Computed values

At the r2SCAN-D4//ωB97X-D3(BJ) level, the gas-phase dissociative electron attachment e⁻ + SiFBr2I → SiFBr2 + I⁻ (remark: not checked against measurements) shows a 0 K thermochemical threshold energy of -0.01 eV.

According to B2GP-PLYP-D3(BJ)//ωB97X-D3(BJ), dissociative electron attachment to gas-phase ZrCl4(NH3) producing ZrCl4⁻ and NH3 (remark: not checked against measurements) has a 0 K thermochemical threshold energy of -0.56 eV.

At the CCSD(T)//ωB97X-D3(BJ) level, the gas-phase dissociative ionization e⁻ + GeCl(NMe2) → GeCl + NMe2⁺ + 2 e⁻ (remark: not checked against measurements; a ground state's spin is unsure; the ion is taken intact, though it has a lower isomer) shows a 0 K thermochemical threshold energy of 12.36 eV.

At the B2GP-PLYP-D3(BJ)//ωB97X-D3(BJ) level, the SnBr3⁺ + Cl + 2e⁻ channel in electron ionization of gaseous SnClBr3 (remark: not checked against measurements) shows a 0 K thermochemical threshold energy of 11.64 eV.

At the B2GP-PLYP-D3(BJ)//ωB97X-D3(BJ) level, the gas-phase dissociative ionization e⁻ + PH2(tBu) → PH(tBu)⁺ (rearranged) + H + 2 e⁻ (remark: not checked against measurements) shows a 0 K thermochemical threshold energy of 10.01 eV.

At the ωB97M-V//ωB97X-D3(BJ) level, dissociative electron ionisation of an isolated TeH(SiH3) molecule into TeH⁺, neutral SiH3 and 2 outgoing electrons (remark: not checked against measurements) shows a 0 K thermochemical threshold energy of 11.70 eV.

According to ωB97M-V//ωB97X-D3(BJ), the gas-phase dissociative electron attachment e⁻ + WCl5(SMe) → WCl4(SMe)⁻ + Cl (remark: not checked against measurements; far from the other functionals) has a 0 K thermochemical threshold energy of -1.63 eV.

At the ωB97M-V//ωB97X-D3(BJ) level, the gas-phase dissociative electron attachment e⁻ + SiI(OMe)2 → SiI(OMe)⁻ + OCH3 (remark: not checked against measurements) shows a 0 K thermochemical threshold energy of 2.02 eV.